Relaxed structures from a DFT study of these cases:
- trimethylgallium adsorbed on a full inhibitor layer of butanethiol (bound by BuSH + OH* → C4H9S* + H2O; 3.3 per nm²) on amorphous HfO2 with 6.7 OH per nm²
- the reaction O-H* + GaMe3 → O-GaMe2* + CH4 (GaMe3 = trimethylgallium) at a full inhibitor layer of butanethiol (bound by BuSH + OH* → C4H9S* + H2O; 3.3 per nm²) on amorphous HfO2 with 6.7 OH per nm²
- the reaction [C4H9S]* + GaMe3 → Me* + [C4H9S]GaMe2 (GaMe3 = trimethylgallium) at a full inhibitor layer of butanethiol (bound by BuSH + OH* → C4H9S* + H2O; 3.3 per nm²) on amorphous HfO2 with 6.7 OH per nm²
- trimethylgallium adsorbed on a full inhibitor layer of butanethiol (bound by BuSH + OH* → C4H9S* + H2O; 3.3 per nm²), less one molecule per cell, on amorphous HfO2 with 6.7 OH per nm²
- the reaction O-H* + GaMe3 → O-GaMe2* + CH4 (GaMe3 = trimethylgallium) at a full inhibitor layer of butanethiol (bound by BuSH + OH* → C4H9S* + H2O; 3.3 per nm²), less one molecule per cell, on amorphous HfO2 with 6.7 OH per nm²
- the reaction [C4H9S]* + GaMe3 → Me* + [C4H9S]GaMe2 (GaMe3 = trimethylgallium) at a full inhibitor layer of butanethiol (bound by BuSH + OH* → C4H9S* + H2O; 3.3 per nm²), less one molecule per cell, on amorphous HfO2 with 6.7 OH per nm²

They can include metastable forms and reference structures, such as a clean host or a free molecule. Learned potentials proposed many of the starting structures, and made any amorphous part.

A slab (C19GaH55Hf28O59S4), relaxed in r2SCAN+rVV10 with the first 49 atoms held:
166
Lattice="11.0452 0 0 -0.3012 10.8186 0 0 0 30" pbc="T T F"
H 3.936 6.808 6
O 4.147 7.473 6.655
H 0.503 1.544 7.021
H 2.618 3.776 7.005
O 1.034 0.885 7.479
O 1.971 3.436 7.627
H 6.892 8.544 7.691
O 1.544 9.102 7.87
O 9.528 8.735 8.066
Hf 3.057 7.979 8.209
H 4.377 10.627 8.22
O 2.018 6.307 8.3
O 4.565 9.685 8.312
O 6.901 8.257 8.61
Hf -0.088 9.996 8.559
O 10.165 4.413 8.75
Hf 2.333 1.742 8.914
O 4.261 1.958 8.916
Hf 1.026 4.792 8.981
H 6.879 6.044 8.958
O 9.872 0.572 9.287
O 6.962 5.309 9.578
O 7.571 2.533 9.751
Hf 8.725 8.243 9.782
O 1.72 0.124 9.932
Hf 5.617 9.168 10.042
O 1.548 3.061 10.13
Hf 8.717 4.309 10.109
O 3.958 7.954 10.117
Hf 5.618 2.347 10.356
O 9.403 6.454 10.389
O 10.53 9.066 10.431
O 5.564 0.263 10.567
Hf 8.797 1.012 10.78
O 7.66 9.826 10.836
O 0.983 5.385 10.872
O 5.046 4.194 10.951
O 6.887 7.56 10.973
O 9.74 2.813 11.216
Hf 6.206 5.764 11.69
O 1.466 8.172 11.661
Hf 0.733 10.249 11.7
Hf -0.152 6.857 11.828
Hf 0.517 3.438 11.92
O 7.726 4.499 11.956
O 4.279 2.079 12.061
O 6.846 1.814 12.203
Hf 3.387 7.977 12.179
O 5.192 9.052 12.168
O 9.964 0.187 12.264
O 1.004 1.498 12.359
O 4.177 6.15 12.36
O 10.28 5.031 12.606
O 2.802 10.182 12.588
Hf 5.131 0.315 12.68
Hf 7.378 8.721 12.736
Hf 4.024 3.963 12.803
O 9.398 8.115 12.799
O 2.039 4.13 13.184
O 6.817 6.875 13.392
O 6.656 10.449 13.548
Hf 7.376 3.183 13.599
O 5.773 4.395 13.619
O 0.426 9.892 13.712
O 0.405 6.842 13.905
Hf 10.776 1.069 13.994
O 8.837 1.799 14.288
O -0.029 3.139 14.256
O 3.041 8.064 14.27
O 3.786 2.77 14.538
O 4.418 0.156 14.637
Hf 10.284 5.123 14.586
Hf 10.134 8.613 14.744
Hf 2.229 10.082 14.745
O 8.284 4.741 14.801
O 7.9 8.704 14.913
O 6.45 1.933 15.049
O 1.573 1.161 15.056
Hf 1.925 3.313 15.138
Hf 7.882 0.262 15.162
H 4.892 7.562 15.194
Hf 7.511 6.656 15.252
O 3.306 5.215 15.413
Hf 1.883 6.826 15.414
O 9.575 10.535 15.35
O 9.522 6.828 15.591
O 0.826 5.019 15.849
O 5.482 7.103 15.821
O 0.914 8.59 15.833
Hf 4.618 1.7 15.994
H 6.261 3.557 16.839
O 2.845 2.674 16.938
O 5.298 3.59 16.854
Hf 4.544 5.559 16.89
H 8.025 3.809 17.054
O 3.018 7.035 17.18
S 3.109 10.397 17.215
S 6.792 0.53 17.419
H 3.077 7.886 17.642
H 1.403 0.794 17.689
H 10.182 2.794 17.66
H 2.921 3.213 17.745
S 7.062 5.926 17.698
H 7.206 9.083 17.746
H 9.91 5.271 17.817
H 0.916 9.872 17.943
C 7.968 4.366 17.997
C 1.562 10.731 18.137
C 6.624 9.777 18.358
H 1.011 4.25 18.538
C 9.374 4.604 18.502
H 5.615 9.37 18.456
C 10.135 3.291 18.641
H 7.392 3.78 18.716
H 1.083 2.624 19.216
C 0.488 3.536 19.174
S 3.679 4.998 19.207
H 1.223 8.013 19.216
H 9.578 2.608 19.295
H 0.562 6.381 19.295
H 5.126 3.096 19.362
H 9.339 5.124 19.465
C 2.092 0.096 19.626
H 8.169 10.618 19.598
H 8.477 8.182 19.692
C 7.29 9.974 19.711
H 2.647 1.027 19.801
H 0.084 0.829 19.922
C 1.008 7.18 19.888
H 2.418 10.104 20.012
C 4.725 3.792 20.104
H 0.456 3.966 20.178
H 4.325 8.403 20.174
H 6.428 5.096 20.275
H 6.861 7.956 20.33
C 7.713 8.643 20.328
H -0.002 9.951 20.294
C 0.771 0.116 20.39
H 6.599 10.498 20.381
H 0.249 7.52 20.601
H 7.139 2.713 20.759
H 4.048 3.236 20.757
C 5.842 4.428 20.915
Ga 2.618 6.58 20.888
C 4.035 7.949 21.127
C 6.754 3.378 21.543
H 8.529 4.62 21.635
H 4.934 7.538 21.593
H 5.41 5.061 21.695
C 8.245 8.811 21.744
H 3.671 8.755 21.772
H 9.12 9.466 21.758
C 0.956 0.469 21.859
H 1.394 1.465 21.969
H 1.781 4.396 22.035
H 6.17 2.74 22.216
H 8.542 7.853 22.175
C 7.916 4.007 22.301
H 0.007 0.463 22.399
C 2.353 5.27 22.352
H 7.486 9.254 22.394
H 1.322 10.575 22.35
H 8.564 3.252 22.748
H 3.296 4.92 22.779
H 7.555 4.655 23.102
H 1.793 5.748 23.161

A slab (C19GaH55Hf28O59S4), relaxed in r2SCAN+rVV10 with the first 49 atoms held:
166
Lattice="11.0452 0 0 -0.3012 10.8186 0 0 0 30" pbc="T T F"
H 3.936 6.808 6
O 4.147 7.473 6.655
H 0.503 1.544 7.021
H 2.618 3.776 7.005
O 1.034 0.885 7.479
O 1.971 3.436 7.627
H 6.892 8.544 7.691
O 1.544 9.102 7.87
O 9.528 8.735 8.066
Hf 3.057 7.979 8.209
H 4.377 10.627 8.22
O 2.018 6.307 8.3
O 4.565 9.685 8.312
O 6.901 8.257 8.61
Hf -0.088 9.996 8.559
O 10.165 4.413 8.75
Hf 2.333 1.742 8.914
O 4.261 1.958 8.916
Hf 1.026 4.792 8.981
H 6.879 6.044 8.958
O 9.872 0.572 9.287
O 6.962 5.309 9.578
O 7.571 2.533 9.751
Hf 8.725 8.243 9.782
O 1.72 0.124 9.932
Hf 5.617 9.168 10.042
O 1.548 3.061 10.13
Hf 8.717 4.309 10.109
O 3.958 7.954 10.117
Hf 5.618 2.347 10.356
O 9.403 6.454 10.389
O 10.53 9.066 10.431
O 5.564 0.263 10.567
Hf 8.797 1.012 10.78
O 7.66 9.826 10.836
O 0.983 5.385 10.872
O 5.046 4.194 10.951
O 6.887 7.56 10.973
O 9.74 2.813 11.216
Hf 6.206 5.764 11.69
O 1.466 8.172 11.661
Hf 0.733 10.249 11.7
Hf -0.152 6.857 11.828
Hf 0.517 3.438 11.92
O 7.726 4.499 11.956
O 4.279 2.079 12.061
O 6.846 1.814 12.203
Hf 3.387 7.977 12.179
O 5.192 9.052 12.168
O 9.966 0.185 12.261
O 1.006 1.496 12.352
O 4.18 6.152 12.361
O 10.273 5.037 12.604
O 2.804 10.18 12.591
Hf 5.133 0.317 12.679
Hf 7.377 8.717 12.736
Hf 4.024 3.962 12.801
O 9.396 8.118 12.8
O 2.042 4.136 13.181
O 6.817 6.873 13.398
O 6.662 10.45 13.541
Hf 7.38 3.183 13.597
O 5.776 4.391 13.61
O 0.427 9.893 13.714
O 0.401 6.844 13.908
Hf 10.772 1.071 13.987
O -0.029 3.143 14.224
O 8.836 1.793 14.286
O 3.041 8.062 14.277
O 3.786 2.773 14.531
O 4.42 0.16 14.639
Hf 10.273 5.124 14.584
Hf 10.13 8.613 14.744
Hf 2.23 10.081 14.744
O 8.269 4.743 14.824
O 7.89 8.707 14.918
O 1.57 1.167 15.046
O 6.462 1.923 15.041
Hf 1.924 3.31 15.131
H 4.845 7.461 15.125
Hf 7.876 0.251 15.161
Hf 7.494 6.665 15.269
O 3.305 5.23 15.42
Hf 1.874 6.824 15.418
O 9.574 10.535 15.351
O 9.512 6.832 15.589
O 0.823 5.021 15.833
O 5.435 7.058 15.791
O 0.909 8.589 15.833
Hf 4.628 1.703 15.992
H 10.218 3.109 16.69
H 6.317 3.615 16.692
O 5.356 3.631 16.769
O 2.874 2.699 16.928
Hf 4.516 5.542 16.922
H 8.05 3.958 17.211
O 2.962 6.984 17.245
S 3.07 10.424 17.222
H 1.147 0.43 17.298
S 6.729 0.498 17.42
H -0.01 1.956 17.744
C 10.202 2.655 17.686
H 2.943 3.227 17.749
H 9.886 5.542 17.722
H 2.976 7.817 17.738
H 9.282 2.068 17.755
S 7.015 6.06 17.755
H 5.522 9.125 17.783
C 1.824 0.088 18.079
C 8.019 4.573 18.114
H 0.799 8.892 18.292
C 6.168 9.773 18.378
H 9.936 10.475 18.425
C 9.433 4.942 18.519
H 7.138 9.285 18.495
H 2.065 0.947 18.709
C 10.296 3.71 18.781
H 0.286 4.043 18.888
H 7.513 4.008 18.897
C 0.873 9.803 18.893
H 5.36 2.945 19.007
S 3.767 4.733 19.252
C 10.514 10.233 19.325
H 9.406 5.582 19.405
H 0.849 6.272 19.384
H 9.662 8.252 19.556
H 4.715 10.804 19.561
H 10.024 3.257 19.74
H 4.256 8.359 19.74
C 5.53 10.089 19.72
H 1.483 9.567 19.772
H 10.884 0.344 19.903
C 4.862 3.394 19.868
C 9.779 9.174 20.134
H 7.303 2.34 20.336
H 1.499 2.625 20.309
H 4.202 2.641 20.306
C 4.965 8.856 20.415
H 8.785 9.52 20.426
H 6.26 10.588 20.365
H 6.421 4.739 20.492
C 1.02 6.389 20.456
H 1.481 7.366 20.617
H 5.761 8.129 20.606
C 5.883 3.87 20.889
H 0.044 6.407 20.949
H 10.326 8.919 21.044
Ga 2.171 4.981 21.229
C 6.87 2.763 21.252
C 1.597 3.077 21.299
H 3.467 9.959 21.522
H 6.327 1.94 21.73
H 8.548 4.063 21.694
C 4.258 9.227 21.711
H 0.618 3.004 21.785
H 5.373 4.22 21.789
H 2.295 2.475 21.887
C 7.983 3.256 22.167
H 3.804 8.359 22.187
H 8.685 2.457 22.411
H 4.191 6.146 22.383
H 4.955 9.675 22.424
C 3.329 5.573 22.728
H 7.577 3.645 23.103
H 3.695 4.737 23.329
H 2.75 6.225 23.389

A slab (C19GaH55Hf28O59S4), relaxed in r2SCAN+rVV10 with the first 49 atoms held:
166
Lattice="11.0452 0 0 -0.3012 10.8186 0 0 0 30" pbc="T T F"
H 3.936 6.808 6
O 4.147 7.473 6.655
H 0.503 1.544 7.021
H 2.618 3.776 7.005
O 1.034 0.885 7.479
O 1.971 3.436 7.627
H 6.892 8.544 7.691
O 1.544 9.102 7.87
O 9.528 8.735 8.066
Hf 3.057 7.979 8.209
H 4.377 10.627 8.22
O 2.018 6.307 8.3
O 4.565 9.685 8.312
O 6.901 8.257 8.61
Hf -0.088 9.996 8.559
O 10.165 4.413 8.75
Hf 2.333 1.742 8.914
O 4.261 1.958 8.916
Hf 1.026 4.792 8.981
H 6.879 6.044 8.958
O 9.872 0.572 9.287
O 6.962 5.309 9.578
O 7.571 2.533 9.751
Hf 8.725 8.243 9.782
O 1.72 0.124 9.932
Hf 5.617 9.168 10.042
O 1.548 3.061 10.13
Hf 8.717 4.309 10.109
O 3.958 7.954 10.117
Hf 5.618 2.347 10.356
O 9.403 6.454 10.389
O 10.53 9.066 10.431
O 5.564 0.263 10.567
Hf 8.797 1.012 10.78
O 7.66 9.826 10.836
O 0.983 5.385 10.872
O 5.046 4.194 10.951
O 6.887 7.56 10.973
O 9.74 2.813 11.216
Hf 6.206 5.764 11.69
O 1.466 8.172 11.661
Hf 0.733 10.249 11.7
Hf -0.152 6.857 11.828
Hf 0.517 3.438 11.92
O 7.726 4.499 11.956
O 4.279 2.079 12.061
O 6.846 1.814 12.203
Hf 3.387 7.977 12.179
O 5.192 9.052 12.168
O 9.965 0.187 12.262
O 1.004 1.496 12.356
O 4.18 6.152 12.359
O 10.278 5.036 12.607
O 2.8 10.182 12.589
Hf 5.136 0.318 12.679
Hf 7.38 8.717 12.737
Hf 4.024 3.963 12.8
O 9.397 8.117 12.801
O 2.041 4.134 13.178
O 6.825 6.87 13.395
O 6.662 10.448 13.548
Hf 7.376 3.182 13.602
O 5.775 4.394 13.615
O 0.422 9.89 13.712
O 0.399 6.847 13.909
Hf 10.771 1.067 13.991
O -0.029 3.139 14.235
O 8.834 1.791 14.29
O 3.037 8.063 14.269
O 3.789 2.779 14.533
O 4.416 0.162 14.632
Hf 10.28 5.124 14.587
Hf 10.132 8.61 14.748
Hf 2.225 10.086 14.741
O 8.278 4.738 14.82
O 7.895 8.701 14.918
O 6.451 1.922 15.036
O 1.57 1.158 15.052
Hf 1.924 3.305 15.126
Hf 7.879 0.254 15.166
H 4.876 7.526 15.156
Hf 7.504 6.657 15.264
O 3.304 5.22 15.409
Hf 1.875 6.834 15.417
O 9.571 10.533 15.352
O 9.518 6.826 15.594
O 0.828 5.019 15.839
O 5.466 7.086 15.796
O 0.911 8.596 15.838
Hf 4.624 1.701 15.992
O 5.313 3.612 16.845
O 2.845 2.659 16.923
H 10.552 2.936 16.923
H 6.274 3.567 16.912
Hf 4.524 5.557 16.887
H 8.036 3.906 17.199
O 3.026 7.051 17.177
S 3.157 10.375 17.195
S 6.733 0.605 17.414
H 3.084 7.911 17.623
H 9.178 2.107 17.667
H 2.896 3.228 17.717
S 7.028 6.016 17.745
H 1.615 0.909 17.807
H 9.924 5.362 17.803
C 10.178 2.505 17.858
H 10.812 1.656 18.11
C 7.986 4.502 18.116
H 6.138 9.131 18.111
H 0.984 10.012 18.11
C 1.72 10.811 18.23
C 9.393 4.818 18.591
C 6.368 10.062 18.634
H 0.783 6.444 18.751
H 8.487 9.697 18.752
H 7.434 3.936 18.87
C 10.167 3.553 18.965
S 3.49 4.85 19.127
H 0.148 3.845 19.216
H 4.967 2.975 19.296
H 1.041 8.11 19.267
H 5.521 10.289 19.285
H 9.346 5.496 19.446
C 7.662 9.966 19.424
C 0.916 7.085 19.626
C 2.416 0.182 19.685
H 3.255 0.887 19.742
H 8.209 0.135 19.833
H 9.736 3.115 19.873
C 4.53 3.651 20.038
H 7.371 7.958 20.14
H 4.213 8.235 20.074
H 2.478 10.053 20.096
H 0.96 1.692 20.161
H -0.01 7.044 20.204
H 6.171 5.019 20.289
H 0.39 0.049 20.402
C 1.259 0.705 20.531
H 6.969 2.632 20.636
C 7.567 8.951 20.559
H 3.845 3.071 20.662
Ga 2.44 6.47 20.744
H 9.709 8.706 20.784
C 5.616 4.289 20.889
C 3.929 7.754 21.016
H 6.703 9.192 21.188
H 4.821 7.273 21.423
C 8.835 8.924 21.402
C 6.574 3.246 21.457
H 8.301 4.553 21.585
H 5.155 4.858 21.702
H 3.636 8.548 21.711
H 1.389 4.34 21.757
H 9.005 9.891 21.885
C 1.618 0.8 22.008
H 6.024 2.556 22.107
H 2.466 1.473 22.163
C 7.727 3.878 22.226
C 1.988 5.161 22.162
H 8.782 8.165 22.185
H 1.593 10.64 22.407
H 0.784 1.183 22.601
H 8.414 3.123 22.614
H 2.865 4.732 22.653
H 1.389 5.648 22.937
H 7.36 4.463 23.072

A slab (C16H46Hf28O59S4), relaxed in r2SCAN+rVV10 with the first 49 atoms held:
153
Lattice="11.0452 0 0 -0.3012 10.8186 0 0 0 30" pbc="T T F"
H 3.936 6.808 6
O 4.147 7.473 6.655
H 0.503 1.544 7.021
H 2.618 3.776 7.005
O 1.034 0.885 7.479
O 1.971 3.436 7.627
H 6.892 8.544 7.691
O 1.544 9.102 7.87
O 9.528 8.735 8.066
Hf 3.057 7.979 8.209
H 4.377 10.627 8.22
O 2.018 6.307 8.3
O 4.565 9.685 8.312
O 6.901 8.257 8.61
Hf -0.088 9.996 8.559
O 10.165 4.413 8.75
Hf 2.333 1.742 8.914
O 4.261 1.958 8.916
Hf 1.026 4.792 8.981
H 6.879 6.044 8.958
O 9.872 0.572 9.287
O 6.962 5.309 9.578
O 7.571 2.533 9.751
Hf 8.725 8.243 9.782
O 1.72 0.124 9.932
Hf 5.617 9.168 10.042
O 1.548 3.061 10.13
Hf 8.717 4.309 10.109
O 3.958 7.954 10.117
Hf 5.618 2.347 10.356
O 9.403 6.454 10.389
O 10.53 9.066 10.431
O 5.564 0.263 10.567
Hf 8.797 1.012 10.78
O 7.66 9.826 10.836
O 0.983 5.385 10.872
O 5.046 4.194 10.951
O 6.887 7.56 10.973
O 9.74 2.813 11.216
Hf 6.206 5.764 11.69
O 1.466 8.172 11.661
Hf 0.733 10.249 11.7
Hf -0.152 6.857 11.828
Hf 0.517 3.438 11.92
O 7.726 4.499 11.956
O 4.279 2.079 12.061
O 6.846 1.814 12.203
Hf 3.387 7.977 12.179
O 5.192 9.052 12.168
O 9.966 0.189 12.262
O 1.006 1.497 12.359
O 4.178 6.15 12.358
O 10.277 5.033 12.604
O 2.8 10.182 12.588
Hf 5.135 0.317 12.679
Hf 7.377 8.716 12.737
Hf 4.022 3.963 12.799
O 9.394 8.117 12.798
O 2.04 4.137 13.183
O 6.816 6.872 13.4
O 6.662 10.45 13.545
Hf 7.377 3.184 13.6
O 5.774 4.392 13.612
O 0.422 9.892 13.71
O 0.395 6.848 13.907
Hf 10.775 1.069 13.993
O -0.028 3.14 14.24
O 8.836 1.791 14.287
O 3.035 8.063 14.267
O 3.787 2.779 14.532
O 4.416 0.163 14.631
Hf 10.277 5.125 14.584
Hf 10.133 8.61 14.744
Hf 2.224 10.084 14.737
O 8.277 4.739 14.819
O 7.895 8.704 14.918
O 6.455 1.924 15.041
O 1.573 1.157 15.062
Hf 1.926 3.312 15.138
Hf 7.882 0.252 15.163
H 4.887 7.54 15.201
Hf 7.501 6.66 15.268
O 3.295 5.211 15.437
Hf 1.882 6.826 15.417
O 9.573 10.532 15.352
O 9.515 6.829 15.596
O 0.819 5.022 15.84
O 5.475 7.095 15.839
O 0.908 8.596 15.835
Hf 4.624 1.708 15.989
H 10.471 2.899 16.85
O 5.324 3.611 16.827
H 6.287 3.579 16.829
O 2.853 2.662 16.939
Hf 4.517 5.548 16.928
H 8.079 3.882 17.196
O 3.013 7.082 17.169
S 3.175 10.36 17.186
S 6.747 0.591 17.417
H 3.135 7.98 17.524
H 9.198 2.039 17.717
H 2.936 3.282 17.697
S 7.056 5.986 17.747
C 10.194 2.475 17.822
H 9.968 5.356 17.776
H 1.67 0.899 17.873
H 10.878 1.654 18.032
C 8.035 4.482 18.109
H 5.99 9.138 18.092
H 0.989 9.995 18.068
C 1.745 10.764 18.24
H 8.443 9.369 18.386
C 9.449 4.803 18.566
C 6.402 10.013 18.598
C 10.237 3.537 18.914
H 7.496 3.911 18.87
H 0.228 3.826 19.114
S 3.483 4.93 19.143
H 4.945 2.993 19.162
C 7.777 9.73 19.181
H 9.41 5.47 19.432
H 5.694 10.305 19.377
H 8.217 10.665 19.548
C 2.43 0.04 19.706
H 3.31 0.685 19.812
H 9.844 3.108 19.843
C 4.498 3.623 19.935
H 7.24 7.793 19.94
H 9.759 8.01 20.052
H 2.422 9.87 20.078
H 1.079 1.625 20.228
H 6.172 4.918 20.286
C 7.722 8.704 20.308
H 0.378 0.023 20.354
H 3.807 3.002 20.512
C 1.29 0.599 20.551
H 6.877 2.487 20.559
C 5.581 4.183 20.844
C 9.104 8.368 20.851
H 7.088 9.088 21.114
H 9.576 9.247 21.297
C 6.496 3.092 21.393
H 8.269 4.325 21.564
H 9.057 7.592 21.617
H 5.119 4.736 21.668
C 1.603 0.58 22.04
H 5.914 2.407 22.02
C 7.662 3.664 22.188
H 2.503 1.161 22.257
H 1.475 10.379 22.39
H 0.786 1.002 22.628
H 8.314 2.878 22.574
H 7.306 4.251 23.038

A slab (C16H46Hf28O59S4), relaxed in r2SCAN+rVV10 with the first 49 atoms held:
153
Lattice="11.0452 0 0 -0.3012 10.8186 0 0 0 30" pbc="T T F"
H 3.936 6.808 6
O 4.147 7.473 6.655
H 0.503 1.544 7.021
H 2.618 3.776 7.005
O 1.034 0.885 7.479
O 1.971 3.436 7.627
H 6.892 8.544 7.691
O 1.544 9.102 7.87
O 9.528 8.735 8.066
Hf 3.057 7.979 8.209
H 4.377 10.627 8.22
O 2.018 6.307 8.3
O 4.565 9.685 8.312
O 6.901 8.257 8.61
Hf -0.088 9.996 8.559
O 10.165 4.413 8.75
Hf 2.333 1.742 8.914
O 4.261 1.958 8.916
Hf 1.026 4.792 8.981
H 6.879 6.044 8.958
O 9.872 0.572 9.287
O 6.962 5.309 9.578
O 7.571 2.533 9.751
Hf 8.725 8.243 9.782
O 1.72 0.124 9.932
Hf 5.617 9.168 10.042
O 1.548 3.061 10.13
Hf 8.717 4.309 10.109
O 3.958 7.954 10.117
Hf 5.618 2.347 10.356
O 9.403 6.454 10.389
O 10.53 9.066 10.431
O 5.564 0.263 10.567
Hf 8.797 1.012 10.78
O 7.66 9.826 10.836
O 0.983 5.385 10.872
O 5.046 4.194 10.951
O 6.887 7.56 10.973
O 9.74 2.813 11.216
Hf 6.206 5.764 11.69
O 1.466 8.172 11.661
Hf 0.733 10.249 11.7
Hf -0.152 6.857 11.828
Hf 0.517 3.438 11.92
O 7.726 4.499 11.956
O 4.279 2.079 12.061
O 6.846 1.814 12.203
Hf 3.387 7.977 12.179
O 5.192 9.052 12.168
O 9.966 0.189 12.264
O 1.005 1.499 12.361
O 4.176 6.149 12.358
O 10.28 5.03 12.605
O 2.802 10.184 12.588
Hf 5.13 0.315 12.68
Hf 7.377 8.72 12.735
Hf 4.022 3.963 12.802
O 9.397 8.116 12.798
O 2.037 4.135 13.188
O 6.814 6.874 13.394
O 6.658 10.45 13.545
Hf 7.377 3.182 13.597
O 5.772 4.391 13.616
O 0.426 9.895 13.712
O 0.401 6.842 13.905
Hf 10.778 1.072 13.996
O 8.836 1.795 14.288
O -0.028 3.14 14.261
O 3.04 8.066 14.268
O 3.783 2.77 14.536
O 4.418 0.158 14.64
Hf 10.281 5.125 14.586
Hf 10.136 8.611 14.742
Hf 2.227 10.082 14.742
O 8.281 4.742 14.802
O 7.899 8.706 14.914
O 6.454 1.926 15.048
O 1.575 1.163 15.063
Hf 1.927 3.322 15.146
Hf 7.88 0.255 15.161
H 4.899 7.57 15.214
Hf 7.508 6.66 15.256
O 3.296 5.211 15.429
Hf 1.89 6.819 15.413
O 9.576 10.534 15.351
O 9.519 6.83 15.593
O 5.489 7.113 15.841
O 0.913 8.591 15.829
O 0.815 5.023 15.855
Hf 4.617 1.707 15.992
H 6.29 3.574 16.729
O 5.329 3.601 16.805
Hf 4.547 5.553 16.914
O 2.853 2.688 16.954
H 8.133 3.861 17.072
O 3.014 7.061 17.171
S 3.098 10.403 17.217
S 6.764 0.521 17.422
H 3.113 7.944 17.563
H 1.383 0.784 17.682
H 2.964 3.276 17.727
S 7.077 5.936 17.708
H 10.297 2.887 17.841
H 6.981 9.03 17.851
H 0.903 9.855 17.908
C 8.01 4.394 18.022
H 9.938 5.346 17.975
C 1.541 10.716 18.123
C 6.449 9.799 18.414
H 5.404 9.49 18.497
C 9.373 4.666 18.623
H 7.408 3.774 18.689
C 10.159 3.374 18.817
H 1.016 4.391 18.881
H 5.233 3.131 19.186
S 3.718 5.027 19.21
H 9.571 2.673 19.423
H 1.081 2.753 19.518
C 0.462 3.649 19.457
C 2.039 0.067 19.618
H 9.253 5.179 19.583
H 8.101 10.378 19.662
H 0.018 0.776 19.846
H 2.582 1 19.814
C 7.081 9.995 19.781
C 4.771 3.734 19.972
H 7.657 7.936 20.002
H 2.362 10.076 20.012
H -0.066 9.905 20.246
C 0.696 0.076 20.346
H 6.524 10.761 20.333
H 6.436 5.039 20.354
H 4.098 3.08 20.535
H 0.344 4.046 20.469
H 7.175 2.635 20.648
C 7.11 8.692 20.576
H 6.089 8.307 20.681
C 5.834 4.304 20.9
C 6.737 3.214 21.471
H 5.351 4.854 21.713
C 0.823 0.447 21.816
H 8.478 4.467 21.785
H 1.241 1.451 21.928
C 7.747 8.863 21.948
H 8.78 9.209 21.858
H 6.13 2.504 22.045
H 10.899 0.432 22.319
C 7.847 3.775 22.349
H 1.181 10.571 22.341
H 7.759 7.922 22.501
H 7.203 9.597 22.547
H 8.489 2.985 22.743
H 7.435 4.325 23.198
